Computed values

| formula | symmetry | system | functional | remark | result | experiment |
|---|---|---|---|---|---|---|
| 2H-WTe2 | - | 2D form, N = 3 layers | PBE+rVV10L | - | energy of cleavage 0.35 J/m^2 | - |
| CuPt-type In0.5Al0.5P | - | - | PET-OMat-S+D3(BJ) (machine-learned potential) | - | max. Γ phonon freq. (computed cell) 424.1 1/cm | - |
| Au | - | - | DFT-PBE | - | mean density of states in a window of roughly ±0.4 eV centred on EF 0.314 states/eV per atom; ħω_p (directional average) 8.712 eV; directionally averaged resistivity–mean free path product 8.723 10⁻¹⁶ Ω m² | plasma energy 9 eV (Drude, interband term separate) |
| PtPdSi2 (010) surface | Pmc2_1, No. 26 | 12.2 Å thick film | DFT (LDA) | - | mean density of states in a window of roughly ±0.2 eV centred on EF 0.446 states/eV per atom | - |
| ordered Hf0.5Zr0.5O2 (100) surface | P2_1, No. 4 | 10.1 Å thick film | HSE06@PBE | - | calculated energy gap 5.18 eV | - |
| BeZn2S2Se (11-20) surface | P3m1, No. 156 | 7.5 Å thick film | PW91 | - | EA 3.33 eV | - |
| Bi3SbTe6 | Pm | sheet, 1 layer | HSE06@PBE | - | EA 4.16 eV | - |
| Fe5Ni (010) surface | Cmmm, No. 65 | 18.1 Å thick film | SevenNet-l3i5 (machine-learned potential) | - | surface energy σ 1.83 J/m^2 | - |
| ThRh2 (10-10) surface | P6_3/mmc, No. 194 | 16.2 Å thick film | DFT (r2SCAN) | - | vacuum work function 3.33 eV | - |
| CSi3 | R3m, No. 160 | - | revPBE | doubtful | mean density of states in a window of roughly ±0.4 eV centred on EF 0.192 states/eV per atom | - |
| orthorhombic MgSiN2 (010) surface | Pna2_1, No. 33 | 13.0 Å thick film | hybrid DFT (HSE06) | - | IP 6.35 eV | - |
| Li4C2PN3 | Amm2, No. 38 | - | DFT-PBEsol | - | volume 14.4 A^3/atom | - |